Calculated properties

ordered In0.5Al0.5As (space group #216), in the unit cell of InAlP2 | GGA-PBE | harmonic average of the effective mass of holes over crystal directions: 0.216 m0
Ti3AlSi (space group #221) | GGA-PBEsol | computed band-gap energy: 0.00 eV
ordered GaP0.5As0.5 (space group #115), +1% equibiaxial strain in (100), other strain components zero | HSE06@PBE | computed minimum direct band gap: 1.738 eV [experimental value: GaP0.5As0.5 (alloy, F-43m): smallest direct gap 2.04 eV (polycrystal, 1e+17 carriers per cm³, 300 K, electroreflectance)]
Mn4N (tetramanganese nitride) (space group #215) | GGA-PBE (remark: doubtful: it includes the strain energy of another functional's geometry) | E_form: 0.29 eV atom⁻¹ [experimental value: Mn4N (ε, Pm-3m): formation enthalpy -30.3 kcal/mol, or -0.263 eV/atom (298.15 K, combustion calorimetry)]
CsLiH4SO5 (space group #8), +3% isotropic strain within the (001) plane | GGA-PBE (remark: doubtful) | harmonic average of the effective mass of holes over crystal directions: 3.419 m0
Ag2ZnGeS4 (space group I-4), +1.5% biaxial strain in the (001) plane | HSE06@PBE | computed band-gap energy: 2.06 eV [experimental value: unstrained Ag2ZnGeS4 (phase not stated): band gap 2.5 eV (powder)]
PtNiSi2 (space group #4), +2% isotropic strain within the (001) plane | GGA-PBE | density of states within about 0.4 eV of the Fermi energy: 0.313 states/eV per atom | ⟨σ∥⟩ (tension positive): 2.780 GPa
K2GeBr6 (space group #225) | PET-OMat-S (machine-learned potential) | shear modulus (VRH average): 4.54 GPa | Hill-averaged Young's modulus: 12.06 GPa | total energy with respect to the P4/mnc structure: 5.55 meV per atom | VRH Poisson's ratio: 0.328 | longitudinal wave velocity of the polycrystalline aggregate: 2.259 km/s | transverse elastic wave velocity in the polycrystal: 1.143 km/s
CdZnSn2Sb4 (space group I-4) | MACE-MPA-0 (machine-learned potential) | incompressibility: 42 GPa
ordered Mg0.25Hg0.75Se (space group #6) | GGA-PBEsol | mean atomic volume: 28.3 A^3/atom
Ru2NS (space group Pmm2) | LDA | E_form: 0.16 eV atom⁻¹
WTiN2 (space group #156) | GGA-PBEsol | mean atomic volume: 9.8 A^3/atom